[revTPSS] LaSO (space group Cmce), (110) surface, 10.7 Å film: CBM depth below vacuum = 1.51 eV
[GGA-PBE] InGaSb2 (indium gallium antimonide) (space group Pmn21, orthorhombic), (100) face, 8.9-Å-thick slab: CBM depth below vacuum = 3.89 eV
[HSE] zincblende indium arsenide(110) surface, 17.2-Å-thick slab: CBM depth below vacuum = 4.13 eV [lab value: electron affinity = 4.9 eV (single crystal, (110) face, photoelectric threshold minus gap)]
[GGA-PBE] KNaF2 (space group R-3m), (11-20) surface, 8.7 Å film: CBM depth below vacuum = 1.05 eV
[r²SCAN] MgZnO2 (magnesium zinc oxide) (space group P3m1, trigonal), (11-20) face, 4.9-Å-thick slab: CBM depth below vacuum = 3.13 eV
[GGA-PBEsol] karrooite (MgTi2O5) (space group Cmcm), (001) surface, 10.0 Å film: CBM depth below vacuum = 3.88 eV
[HSE] hexagonal delafossite CuO2Sc(11-20) surface, 4.9-Å-thick slab: CBM depth below vacuum = 1.67 eV
[GGA-PBEsol] LiAgCl2 (lithium silver chloride) (space group R3m, rhombohedral), (11-20) face, 4.0-Å-thick slab: CBM depth below vacuum = 3.03 eV
[GGA-PBEsol] Ge2Se3Sn(010) surface (space group Cm, monoclinic), 8.0-Å-thick slab: CBM depth below vacuum = 4.04 eV
[PBE+D3(BJ)] GaAlN2 (space group P4/mmm), (110) surface, 4.1 Å film: CBM depth below vacuum = 3.20 eV
[GGA-PBE] SnSi3 (tin silicide) (space group Pmma, orthorhombic), (100) face, H-capped slab of thickness 6.0 Å: CBM depth below vacuum = 3.73 eV
[LDA] HfZrPtS6 (hafnium zirconium platinum sulfide), nanosheet: CBM depth below vacuum = 5.12 eV
[GGA-PBEsol] rocksalt lead selenide(001) surface, 15.3-Å-thick slab: CBM depth below vacuum = 3.87 eV [lab value: PbSe (Fm-3m): electron affinity = 4.2 eV]
[LDA] RbGaF4 (rubidium gallium fluoride), film, in (100) orientation,, roughly 7 angstroms thick, using the ordered phase's crystallographic axes, outermost fluorine atoms replaced by bromine (remark: doubtful): CBM depth below vacuum = 3.17 eV
[GGA-PBE] NbVO5 (space group Cm), (010) surface, 5.5 Å film: CBM depth below vacuum = 4.87 eV
[PBE+D3(BJ)] 4H-cadmium iodide (space group P63mc, hexagonal), nanosheet, 3-layer-thick film: CBM depth below vacuum = 3.98 eV
[HSE] zirconia(010) surface (space group Pnma, orthorhombic), 8.0-Å-thick slab: CBM depth below vacuum = 2.38 eV [lab value: ZrO2 (phase not stated): electron affinity = 2.5 eV]
[GGA-PBE] α-SnS (space group Pnma), (110) surface, 3.8 Å film: CBM depth below vacuum = 4.22 eV [lab value: SnS (Pnma): electron affinity = 3.65 eV (single crystal, 300 K, XPS and IPES)]
[revTPSS] boron nitride (space group P-6m2, hexagonal), nanosheet, 2-layer-thick film (remark: doubtful): CBM depth below vacuum = 1.24 eV [lab value: BN (cubic, F-43m): electron affinity = -0.3 eV]
[PBE+D3(BJ)] hexagonal cadmium telluride(11-20) surface, 7.0-Å-thick slab: CBM depth below vacuum = 3.64 eV [lab value: CdTe (cubic, F-43m): electron affinity = 4.28 eV]
[PBE+D3(BJ)] InS (space group P63/mmc), sheet, 1 layer: CBM depth below vacuum = 4.54 eV
[LDA] MoSSe (space group P3m1, trigonal), nanosheet, 3-layer-thick film (remark: doubtful): CBM depth below vacuum = 4.13 eV
[GGA-PBEsol] rutile (titanium dioxide), (100) face, 9.2-Å-thick slab: CBM depth below vacuum = 5.31 eV [lab value: TiO2 (rutile, P42/mnm): electron affinity = 3.9 eV (approximate)]
[RPBE] ScGa2Al3N6 (scandium gallium aluminum nitride) (space group C2/m, monoclinic), (010) face, 8.9-Å-thick slab: CBM depth below vacuum = 4.45 eV